Computed values

[r²SCAN+rVV10] hexafluoroacetylacetone (enol) adsorbed on Ru(0001), with a quarter layer of O in hcp hollows (2×2), molecular adsorbate, areal density 0.99 nm⁻²: minimum O-Ru distance between adsorbate O and surface Ru = 2.15 Å, minimum C-Ru distance between adsorbate C and surface Ru = 2.11 Å, largest C-O bond length change upon adsorption = 0.171 Å, largest change in C-C bond length on adsorption = 0.067 Å, largest C-F bond length change upon adsorption = 0.058 Å